DFT results

Formula & Symmetry & Functional & Result \\
\hline
monoclinic Pd2SiY2 & No. 15 & r2SCAN & average Bader volume of Y 15.6 Å³; average Bader volume of Pd 22.9 Å³; average Bader volume of Si 22.5 Å³ \\
TlHgO & C2/m & r²SCAN+rVV10 & in-plane conduction-band effective mass 0.21 m0; electron effective mass mn* (density of states) 0.48 m0; effective density of states in the conduction band at 300 K 8.4e+18 cm^-3; energy of the next conduction band above the lowest one 0.86 eV; hole effective mass mp* 0.85 m0; intralayer hole effective mass 0.67 m0 \\
monoclinic C6H8ClNO3 & No. 14 & r²SCAN+rVV10 & mh at 2° to [100] 12 m0 \\
rhombohedral Mn3Se2Sn2 & No. 166 & r2SCAN & modulus of elasticity in shear 28.9 GPa; Young's modulus 71.7 GPa; ν 0.24; density ρ 6.46 g/cm³; bulk modulus under hydrostatic loading 44.3 GPa; universal elastic anisotropy (AU) 0.20 \\